Simulation summary

At the r2SCAN level, hexagonal HfTiGe in P-62m shows a number of 4p electrons per germanium atom in filled states of 3.2 and a mean energy of the filled germanium 4p states measured from the Fermi level of -3.02 eV.

At the r2SCAN+rVV10 level, KIn2PuBr6 in R3 shows an electron DOS effective mass of 18 m₀, an electron effective density of states (Nc) at 300 K of 1.9e+21 cm^-3, an energy distance to the next-lowest conduction band with the same spin orientation of 0.01 eV, an exchange splitting between the conduction band minima of the two spin channels of 1.66 eV, a DOS effective mass m*_DOS (holes) of 18 m₀ and an effective density of states in the valence band at 300 K of 1.9e+21 cm^-3.